DFT results

harmonic transition-state theory on optB88-vdW//rev-vdW-DF2 predicts that the decomposition of surface-bound CNH2 to surface-bound CNH and hydrogen adatom on Ru(10-15) (remark: the same calculation in rev-vdW-DF2 missed its lab check on barriers) has a log10 of the forward rate coefficient in s⁻¹ at 200 °C of 5.9, a log10 of the forward rate coefficient in s⁻¹ at 300 °C of 7.1, a log10 of the forward rate coefficient in s⁻¹ at 400 °C of 8.0 and a log10 of the reverse reaction rate per site in s⁻¹ at unit coverages and 300 °C of -0.3.
harmonic transition-state theory on optB88-vdW//rev-vdW-DF2 predicts that the dissociation of adsorbed Al(CH3O)Cl2 into adsorbed AlCl2 and CH3O on the Al-terminated Al3Ta(110) surface (remark: the same calculation in rev-vdW-DF2 missed its lab check on barriers) has a log10 of the forward rate coefficient in s⁻¹ at 200 °C of 2.8, a log10 of the forward rate coefficient in s⁻¹ at 300 °C of 4.5, a log10 of the forward rate coefficient in s⁻¹ at 400 °C of 5.7, a log10 of the reverse reaction rate per site in s⁻¹ at unit coverages and 300 °C of 11.3 and a log10 of the reactive sticking probability at 300 °C of 0.0.
harmonic transition-state theory on rev-vdW-DF2 predicts that the surface reaction MoO2(C2H5)F_ads → MoO2F_ads + C2H5_ads over Mo(110) (remark: this method missed its lab check on barriers) has a log10 of the forward rate coefficient in s⁻¹ at 200 °C of 8.7, a log10 of the forward rate coefficient in s⁻¹ at 300 °C of 9.4, a log10 of the forward rate coefficient in s⁻¹ at 400 °C of 9.8 and a log10 of the reverse reaction rate per site in s⁻¹ at unit coverages and 300 °C of 4.6.
harmonic transition-state theory on r²SCAN+rVV10//rev-vdW-DF2 predicts that the reaction Al(N(CH3)2)* → Al* + N(CH3)2* on Al/Ni-terminated NiAl(110) precovered with 6.4 O per nm² (0.94 nm² cell) (remark: the same calculation in rev-vdW-DF2 missed its lab check on clean surfaces' barriers; the surface itself rearranges; the search may have missed a lower arrangement of the layer) has a log10 of the forward rate coefficient in s⁻¹ at 200 °C of -7.4, a log10 of the forward rate coefficient in s⁻¹ at 300 °C of -4.0, a log10 of the forward rate coefficient in s⁻¹ at 400 °C of -1.6 and a log10 of the reverse reaction rate per site in s⁻¹ at unit coverages and 300 °C of 5.6.
harmonic transition-state theory on RPBE//rev-vdW-DF2 predicts that the reaction NH2* → NH* + H* on Ir(111) precovered with 7.8 NH per nm² (1.03 nm² cell) (remark: the barrier may be far too high, as the path may not begin at the reactant's lowest pose; the layer rearranges into a higher form than its reference, and a lower one may exist; the barrier may be too low, as DFT didn't follow the whole path) has a log10 of the forward rate coefficient in s⁻¹ at 200 °C of -5.2, a log10 of the forward rate coefficient in s⁻¹ at 300 °C of -2.1, a log10 of the forward rate coefficient in s⁻¹ at 400 °C of 0.1 and a log10 of the reverse reaction rate per site in s⁻¹ at unit coverages and 300 °C of 4.4.
harmonic transition-state theory on RPBE//rev-vdW-DF2 predicts that the surface reaction CH2CH(a) → CH2C(a) + H(a) on the N termination of ε-TaN(10-11) has a log10 of the forward rate coefficient in s⁻¹ at 200 °C of 6.0, a log10 of the forward rate coefficient in s⁻¹ at 300 °C of 7.4, a log10 of the forward rate coefficient in s⁻¹ at 400 °C of 8.4 and a log10 of the reverse reaction rate per site in s⁻¹ at unit coverages and 300 °C of 1.3.
harmonic transition-state theory on r²SCAN+rVV10//rev-vdW-DF2 gives the surface reaction CH2CH(a) → C2H2(a) + H(a) on the Si termination of hexagonal MoSi2(10-11) (remark: the same calculation in rev-vdW-DF2 missed its lab check on barriers; the saddle has no imaginary mode on a rigid slab; the barrier may be too low, as DFT didn't follow the whole path) a log10 of the forward rate coefficient in s⁻¹ at 200 °C of 4.8, a log10 of the forward rate coefficient in s⁻¹ at 300 °C of 6.3, a log10 of the forward rate coefficient in s⁻¹ at 400 °C of 7.3 and a log10 of the reverse reaction rate per site in s⁻¹ at unit coverages and 300 °C of 3.4.
harmonic transition-state theory on RPBE//rev-vdW-DF2 predicts that the reaction SiH2I2* → SiHI2* + H* on Si-terminated CoSi2(111) precovered with 4.0 (Cp) per nm² (slab cell with a surface area of 1.49 nm²) (remark: the reactant is unbound in this method, so this means little) has a log10 of the forward rate coefficient in s⁻¹ at 200 °C of -4.3, a log10 of the forward rate coefficient in s⁻¹ at 300 °C of -1.3 and a log10 of the forward rate coefficient in s⁻¹ at 400 °C of 0.9.